DFT results

Formula & Theory & Remark & Result \\
\hline
a single Ru adatom on Cu(110) under 3% of biaxial tension & transition-state theory on PBEsol with r²SCAN+rVV10's prefactor & not checked against measurements; the adatom is metastable, as it's lower once it enters or rearranges the surface & Γ$_{hop}$ per path in the easiest direction at 25 °C 390000 s⁻¹; Γ$_{hop}$ per path in the easiest direction at 100 °C 9e+06 s⁻¹; Γ$_{hop}$ per path in the easiest direction at 250 °C 3.2e+08 s⁻¹; Γ$_{hop}$ per path in the easiest direction at 400 °C 2.4e+09 s⁻¹ \\
a single W adatom on W(110) with In in a quarter of its top layer & transition-state theory on RPBE with r²SCAN+rVV10's prefactor & not checked against measurements; the adatom is metastable, as it's lower once it enters or rearranges the surface; the added element's arrangement is assumed & Γ$_{hop}$ per path in the easiest direction at 25 °C 5.7e-31 s⁻¹; Γ$_{hop}$ per path in the easiest direction at 100 °C 2.5e-22 s⁻¹; Γ$_{hop}$ per path in the easiest direction at 250 °C 1.8e-12 s⁻¹; Γ$_{hop}$ per path in the easiest direction at 400 °C 5.3e-07 s⁻¹ \\
single Co adatom on one pseudomorphic layer of Mo grown on Ru(0001) & transition-state theory on r²SCAN+rVV10 & not checked against measurements; functionals disagree on its spin; the added element's arrangement is assumed & Γ$_{hop}$ per path in the easiest direction at 25 °C 1.8e+10 s⁻¹; Γ$_{hop}$ per path in the easiest direction at 100 °C 5.1e+10 s⁻¹; Γ$_{hop}$ per path in the easiest direction at 250 °C 1.7e+11 s⁻¹ \\
a single Ru adatom on two layers of pseudomorphic Nb on Mo(110) & transition-state theory on RPBE with r²SCAN+rVV10's prefactor & not checked against measurements; the added element's arrangement is assumed & Γ$_{hop}$ per path in the easiest direction at 25 °C 160000 s⁻¹; Γ$_{hop}$ per path in the easiest direction at 100 °C 4.1e+06 s⁻¹; Γ$_{hop}$ per path in the easiest direction at 250 °C 1.6e+08 s⁻¹; Γ$_{hop}$ per path in the easiest direction at 400 °C 1.2e+09 s⁻¹ \\
single Mo adatom on the Ta(110) surface alloy with 25 at.% Pb in the outermost layer & transition-state theory on r²SCAN+rVV10 & not checked against measurements; the adatom is metastable, as it's lower once it enters or rearranges the surface; the added element's arrangement is assumed & Γ$_{hop}$ per path in the easiest direction at 25 °C 2.5e-10 s⁻¹; Γ$_{hop}$ per path in the easiest direction at 100 °C 7.1e-06 s⁻¹; Γ$_{hop}$ per path in the easiest direction at 250 °C 0.84 s⁻¹; Γ$_{hop}$ per path in the easiest direction at 400 °C 540 s⁻¹ \\